DFT results

| crystal | symmetry | case | functional | remark | result | measured |
|---|---|---|---|---|---|---|
| tetragonal Mg3Sc4Hf(110) slab | P4/mmm, #123 | thickness t = 6.8 Å | r2SCAN+SOC | - | electronic density of states near the Fermi level (within about 0.2 eV) 1.304 states/eV per atom | - |
| rhombohedral MgSc4PdCu2 | R-3m, #166 | - | DFT-r2SCAN | - | electronic density of states near the Fermi level (within about 0.2 eV) 0.713 states/eV per atom | - |
| trigonal WMo2AlN4(11-20) slab | P3m1, #156 | thickness t = 4.4 Å | DFT-r2SCAN | doubtful: a missing or small moment may come from starting with too little spin, or none | electronic density of states near the Fermi level (within about 0.2 eV) 0.249 states/eV per atom | - |
| Fe2O3 | R-3c | - | BEEF-vdW | - | electronic density of states near the Fermi level (within about 0.2 eV) 0.750 states/eV per atom; spin polarization P close to the Fermi level -99.91 %; maximum local spin moment 0.934 Bohr magnetons | Fe2O3 (α, corundum, R-3c): ordered moment 5 μB (for Fe) |
| tetragonal Cu4As | I4/m, #87 | - | rev-vdW-DF2 | - | electronic density of states near the Fermi level (within about 0.2 eV) 0.294 states/eV per atom | - |
| orthorhombic La2GaTe(001) slab | Cmcm, #63 | thickness t = 4.4 Å | mBEEF | - | electronic density of states near the Fermi level (within about 0.2 eV) 0.605 states/eV per atom | - |
| cubic Mg3Ga(111) slab | Pm-3m, #221 | thickness t = 12.4 Å | DFT-HSE06 | doubtful | electronic density of states near the Fermi level (within about 0.2 eV) 0.336 states/eV per atom | - |
| tetragonal PdZrAs2 | P4/nmm, #129 | - | MS-PBEl | - | electronic density of states near the Fermi level (within about 0.2 eV) 0.575 states/eV per atom | - |
| tetragonal LaPt2ZnSi(100) slab | P4/nmm, #129 | thickness t = 8.4 Å | DFT-HSE06 | - | electronic density of states near the Fermi level (within about 0.2 eV) 0.496 states/eV per atom | - |
| tetragonal AgCuSn | I4/mmm, #139 | - | DFT-r2SCAN | - | electronic density of states near the Fermi level (within about 0.2 eV) 0.304 states/eV per atom | - |
| hexagonal Ti3Pd3Ge2Si(10-10) slab | P-62m, #189 | thickness t = 11.3 Å | r2SCAN+D3(BJ)+SOC | - | electronic density of states near the Fermi level (within about 0.2 eV) 0.807 states/eV per atom | - |
| tetragonal BaAg3In(100) slab | I4mm, #107 | thickness t = 10.0 Å | r2SCAN+SOC | - | electronic density of states near the Fermi level (within about 0.2 eV) 0.379 states/eV per atom | - |
| Co2AlGe2 | - | slab cut parallel to the (0001) plane, thickness ≈ 9 Å, indices referred to the ordered cell, Sn substituted for the outermost Ge | DFT-PBEsol | - | electronic density of states near the Fermi level (within about 0.2 eV) 0.676 states/eV per atom | - |
| hexagonal TiNbAlN(11-20) slab | P-6m2, #187 | thickness t = 7.5 Å | DFT-r2SCAN | - | electronic density of states near the Fermi level (within about 0.2 eV) 0.647 states/eV per atom | - |
| cubic VRu3(111) slab | Pm-3m, #221 | thickness t = 10.8 Å | DFT-r2SCAN | - | electronic density of states near the Fermi level (within about 0.2 eV) 1.169 states/eV per atom | - |
| cubic CuAuSn | F-43m, #216 | - | DFT-r2SCAN | - | electronic density of states near the Fermi level (within about 0.2 eV) 0.331 states/eV per atom; mean carrier speed at the Fermi energy 12.50 10⁵ m/s | - |